Computed values

Mg2Cd2S3Se (R3m); HSE; E_f: -1.15 eV per atom